1. CsHfN4Re in R-3m: r2SCAN+rVV10 bulk modulus 43 GPa